According to PBEsol, the band of the C-C stretch of CH3 bonded to C (mixed with the rock of CH3 bonded to C; the higher in wavenumber of 2 such; 3 modes per cell) at the reacting site after the step O-H* + Hf(OiPr)4 → O-Hf(OiPr)3* + iPrOH on (101)-oriented alpha-cristobalite SiO₂ with 4.9 Q3 Si-OH surface sites per nm² (1.6 nm² surface cell) (remark: such values missed their lab check in r2SCAN+rVV10; another conformer than in r2SCAN+rVV10; the product may have lower forms) has an intensity-weighted mean harmonic frequency of 1131 cm^-1. According to rev-vdW-DF2, the band of the wag of H bonded to Ru and Si (one mode per cell) at the reacting site after the step Si-H* + Ru(EtCp)(dmpd) → Si-Ru(EtCp)* + Hdmpd (dmpd = 2,4-dimethylpentadienyl) on H/Si(100)-(2×1) at 1 ML coverage (one H on each dimerized Si) (1.2 nm² surface cell) (remark: the product may have lower forms) has a vibrational frequency in the harmonic approximation of 517 cm^-1.